DFT results

We ran DFT-PBEsol on Ir8Ni [#139] (+1.5% uniaxial deformation along [100], cell otherwise fixed) and found that its density of states within about 0.2 eV of the Fermi energy is 1.089 states/eV per atom, its energy relative to the unstrained structure is 6.136 meV atom⁻¹ and its axial stress under uniaxial loading (tensile positive) is 9.160 GPa. We ran DFT (r2SCAN) on MnPt2Co [#139] (remark: not the ground state) and found that its density of states within about 0.2 eV of the Fermi energy is 0.587 states/eV per atom, its mean Fermi speed is 4.593 10⁵ m/s, its degree of spin polarisation around E_F is -26.13 % and its highest spin moment of any atom is 3.799 Bohr magnetons.